We ran PBEsol on 20 nm of Si with 1×10²¹ cm⁻³ P on 1×10¹⁸ cm⁻³ B, after 0.007 s at 1250 °C and found that its Rs is 187 Ω/sq and its electrically active surface concentration is 42.6 10¹⁹ cm⁻³.